{"compound": "interstitial O near the interface of SiO2 on 4H-SiC(11-20)", "system": "0.8 Å into the amorphous SiO2 from interface 2, bonded to 3 Si at charge +2, bonded to 2 Si at charge -2", "method": "TASK", "remark": "one site in one model; shallow levels aren't counted; includes a wider rearrangement of the stack; involves a charge that breaks a bond of the interface's own; probably a metastable form; the defect moves or rebonds away from this site; its depth differs with its charge", "stable charge state at the VBM of 4H-SiC [e]": 2}